A vanadium substitutional on titanium in ZnTiN2 [Pna2_1] (1 in 8) was studied in mBEEF (remark: doubtful: it includes the strain energy of another functional's geometry), where its substitution energy equals 1.9 eV.

A P_N center (next to 1 Al and 3 Ga) in InGa3Al2N6 [P31m] (1 in 18) was studied in PBEsol, where its substitution energy equals 2.2 eV.

Nb substituting for Zr in ZrTiSe4 [P2/m] (1 in 4) was studied in rVV10, where its substitution energy equals 1.7 eV.

Within LDA, a Sn_In center in Sc10In3Te3 [P-62m] (1 in 6) (remark: doubtful: it includes the strain energy of another functional's geometry) is found to have a substitution energy of -0.7 eV.

Within r2SCAN+D3(BJ), Ga substituting for Zn (site 2 of 4) in BeZn4Se3Te2 [Imm2] (1 in 12) is found to have a substitution energy of 1.6 eV.

Within HSE06, a Pb_Ir center in Ir2S3 [Pbcn] (1 in 16) is found to have a substitution energy of 3.2 eV.

Within r2SCAN+rVV10, a Se_P center in SrFe2P4 [I4/mmm] (1 in 16) is found to have a substitution energy of 0.9 eV.

Sc substituting for Ag in chalcopyrite AgInS2 [I-42d] (1 in 8) was studied in PET-OMat-S (machine-learned potential), where its substitution energy equals -1.9 eV.

Within SOGGA, In substituting for Ga in Sc2ZnGa [P4/mmm] (1 in 8) (remark: doubtful: it includes the strain energy of another functional's geometry) is found to have a substitution energy of 0.5 eV.

A Li_Au center in YPtAuIn [F-43m] (1 in 8) was studied in PBEsol, where its substitution energy equals 0.0 eV.

Within OFR2, P substituting for C in Sr2IrAuC [P4/mmm] (1 in 6) (remark: doubtful: it includes the strain energy of another functional's geometry) is found to have a substitution energy of -0.8 eV.

Within HSE06, a Rh_Bi center in Bi2O2Te [I4/mmm] (1 in 10) is found to have a substitution energy of 1.1 eV.

Within vdW-DF3-opt2, Sb substituting for Se (6-fold site) in Ge2Se3 [R-3m] (1 in 21) (remark: doubtful: it includes the strain energy of another functional's geometry) is found to have a substitution energy of 0.7 eV.

Within r2SCAN+rVV10, a Pt_Ti center in antiferrodistortive SrTiO3 (1 in 8) is found to have a substitution energy of 8.6 eV.

Within rMS-RPBEl, a Sn_Ga center in Ca2Cu3Ga2 [C2/m] (1 in 8) (remark: doubtful: it includes the strain energy of another functional's geometry) is found to have a substitution energy of 0.1 eV.

Sr substituting for Ba in BaSn2Ge2 [I4/mmm] (1 in 5) was studied in optB88-vdW (remark: doubtful: it includes the strain energy of another functional's geometry), where its substitution energy equals 0.5 eV.

Within WC, Pd substituting for Mo in scheelite-type BaMoO4 [I41/a] (1 in 4) (remark: doubtful: it includes the strain energy of another functional's geometry) is found to have a substitution energy of 11.0 eV.

Within PET-OMat-S (machine-learned potential), N substituting for S (next to 4 Cd) in Cd5HgS6 [P2] (1 in 12) is found to have a substitution energy of 3.5 eV.

Within AM05, a Hg_Ga center in Hf2GaAs3 [P-4m2] (1 in 8) (remark: doubtful: it includes the strain energy of another functional's geometry) is found to have a substitution energy of 1.2 eV.

Within LDA, a Ge_P center (site 7 of 7) in In4Ga3P7 [R3m] (1 in 21) (remark: doubtful: it includes the strain energy of another functional's geometry) is found to have a substitution energy of 1.3 eV.

A Pb_Ge center in MgAg2GeS4 [I-4] (1 in 5) was studied in HSE06 (remark: doubtful: it includes the strain energy of another functional's geometry), where its substitution energy equals 1.2 eV.

A Mo_Sc center (site 1 of 3) in Sc5HfN6 [C2/m] (1 in 15) was studied in HSE06 (remark: doubtful: it includes the strain energy of another functional's geometry), where its substitution energy equals 3.7 eV.

An Al_Ti center in BaSrTiSe4 [P2_1/m] (1 in 4) was studied in mBEEF (remark: doubtful: it includes the strain energy of another functional's geometry), where its substitution energy equals 1.7 eV.

A Cu_Pd center in LaPd2Ge [Pnma] (1 in 16) was studied in PBEsol, where its substitution energy equals 1.1 eV.

Cd substituting for Ga in Ga2Al3N5 [Imm2] (1 in 10) was studied in PBEsol, where its substitution energy equals 4.0 eV.

O substituting for S (6-fold site) in Nb3S4 [P63/m] (1 in 16) was studied in HSE06 (remark: doubtful: it includes the strain energy of another functional's geometry), where its substitution energy equals -0.1 eV.

Within HSE06, a Ni_Au center in Y3Au2Al3 [P31m] (1 in 6) (remark: doubtful: it includes the strain energy of another functional's geometry) is found to have a substitution energy of 0.7 eV.

Within HSE06, a Ti_As center in BaZrAs2O8 [P-3] (1 in 6) (remark: doubtful: it includes the strain energy of another functional's geometry) is found to have a substitution energy of -2.7 eV.

Within r2SCAN, a Nb_Zr center (8-fold site) in Zr5Si3N [P6_3/mcm] (1 in 20) is found to have a substitution energy of -0.1 eV.

C substituting for N (site 3 of 4) in HfTi5N6 [P4/mmm] (1 in 24) was studied in PBEsol (remark: doubtful), where its substitution energy equals 1.7 eV.

Within r2SCAN, an In_Cd center (next to 2 S and 2 Se) in Cd4S3Se [P-4m2] (1 in 16) is found to have a substitution energy of 0.9 eV.

A Li_V center in Cu3Au-type VIr3 (1 in 8) was studied in SCAN+rVV10 (remark: doubtful: it includes the strain energy of another functional's geometry), where its substitution energy equals 1.9 eV.